{"compound": "bare W(110)", "system": "reaction Ru(tmm)(CO)3 → Ru(CO)3* + tmm* (Ru(tmm)(CO)3 = tricarbonyl(trimethylenemethane)ruthenium), 1.13 nm² cell", "method": "r²SCAN+rVV10", "net Bader charge of the reacting W atom at the TS [e]": 0.41, "net Bader charge of the reacting Ru atom at the TS [e]": 0.26}
{"compound": "Mo(110) with adsorbed AlCl3", "method": "rev-vdW-DF2", "remark": "some starts fell apart, so it may be short-lived", "vibrational zero-point energy change accompanying adsorption [eV]": 0.01, "net QTAIM charge on the adsorbate [e]": -0.51, "adsorbate-induced work function change, one adsorbate per 1.12 nm² [eV]": -0.07, "ω_max of the adsorbate (harmonic) [cm-1]": 453}
{"compound": "CH3C(C)CH* → CH3CC* + CH* on Si-terminated Mo5Si3(110)", "method": "r²SCAN+rVV10//rev-vdW-DF2", "remark": "not checked against measurements", "reaction energy relative to isolated adsorbed species, without coadsorbate interactions [eV]": -0.02}
{"compound": "wurtzite-type CoO(0001) surface with a bridging OH coverage of 5.7 nm⁻² (model of the native oxide of Co)", "system": "reaction O-H* + MoO2Cl2 → O-MoO2Cl* + HCl, in-plane cell area 1.40 nm², pressure of the gas 10 Pa", "method": "transition-state theory on r²SCAN+rVV10", "remark": "this method missed its lab check on sticking probabilities; a lower path may exist; a structure isn't fully relaxed; other bonds change too", "log10 of the reaction probability at 250 °C": 0.0}
{"compound": "dehydrated a-SiO2 surface carrying free OH groups (1.4 per nm²) alongside strained, exposed Si atoms", "system": "C atom (in C8H24N4Ta; bonded to 3 H and N; one of 8 alike) of reacted Ta(NMe2)5 (split into C8H24N4Ta (on O) and C2H6N (on Si)), at a coverage of 0.69/nm²", "method": "PBEsol ΔSCF on r²SCAN+rVV10 geometries", "remark": "not checked against measurements; one small patch, and a learned potential made the glass; the surface is metastable, as it has a lower form; other products may be lower", "core-level C 1s binding-energy shift (relative to C bonded to 3 H and N in gaseous Ta(NMe2)5) [eV]": 0.19}
{"compound": "YPtIn", "space_group": "P-62m", "system": "r2SCAN-relaxed structure", "method": "r²SCAN", "Sharvin conductance per unit area through the (0001) plane [×10¹⁵ S/m²]": 0.613, "Sharvin conductance per unit area through the (10-10) plane [×10¹⁵ S/m²]": 0.371, "Sharvin conductance per unit area through the (11-20) plane [×10¹⁵ S/m²]": 0.377, "Sharvin conductance per unit area through the (10-11) plane [×10¹⁵ S/m²]": 0.604}
{"compound": "the gas-phase dissociative ionization e⁻ + TaF2(NH2) → TaF(NH2)⁺ + F + 2 e⁻", "method": "ωB97M-V//ωB97X-D3(BJ)", "remark": "not checked against measurements; a ground state's spin is unsure", "0 K thermochemical limit for the reaction [eV]": 13.85}
{"compound": "perovskite SrTiO3 with 4 La for Sr and 4 Sc for Ti in 8 formula units", "system": "one quasi-random cell, stress-free, space group P1, pseudocubic axes a ≤ b ≤ c, single domain at 0 K and fixed strain", "method": "PBEsol", "remark": "the same calculation in r2SCAN+rVV10 missed its lab check; seems to include a switch that may be irreversible; the cell is polar, so this may be a frozen ferroelectric's response; omits the quantum motion that keeps real SrTiO3 non-polar", "dielectric constant along b between fields of ±1 MV/cm": 99.8, "polarisation response to a 1 MV/cm field along b, in the less polarisable sense [μC/cm2]": 4.12, "energy storage density at 1 MV/cm along b, in the stiffer direction [J/cm³]": 1.99, "induced polarisation along the b axis at 1 MV/cm (softer polarity) [μC/cm2]": 13.38, "energy storage density at 1 MV/cm along b, in the softer direction [J/cm³]": 5.53}